Within AM05, lautite (CuAsS) is found to have an average DOS within approximately ±0.4 eV of the Fermi level of 0.105 states/eV per atom.

Within GGA-PBEsol, N substituting for C (site 2 of 2) in 4H-SiC (P63mc) (1 in 16) is found to have an a-axis lattice constant of 3.073 Å, a lattice constant c of 10.05 Å, an average nearest-neighbor distance at the 4-coordinate dopant site of 1.917 Å and a volume change per atom of -0.526 %.

The (001) surface of MoPt2 (Immm) (8.3 Å film) was studied in GGA-PBEsol, where its WF equals 5.5 eV.

Within GGA-PBEsol, the (11-20) surface of CdHgS2 (P3m1) (8.3 Å film) is found to have an electron affinity (EA) of 4.6 eV.

Neutral V_Zr in half-Heusler ZrCoBi (simulation box of 24 atoms) was studied in GGA-PBEsol (remark: doubtful: the moment doesn't fit the electron count, so bands are partly filled on this k-mesh), where its total spin magnetic moment of the cell equals 2.435 Bohr magnetons and its highest spin magnetic moment among all atomic sites equals 0.595 Bohr magnetons.

TiCoCuAl (No. 99) was studied in GGA-PBE, where its average DOS within approximately ±0.2 eV of the Fermi level equals 0.696 states/eV per atom and its mean magnitude of the group velocity on the Fermi surface equals 3.003 10⁵ m/s.

Experimentally, YTaO4 (phase not stated) has an optical gap of 5.1 eV (undoped, absorption and luminescence spectra). Within HSE06@PBE, the (010) facet of yttrium tantalate (No. 14) (d_slab = 7.4 Å) is found to have a calculated band gap of 5.4 eV.

IrCu (P-6m2) was studied in GGA-PBEsol, where its elastic-constant Debye temperature TD equals 344.3 K.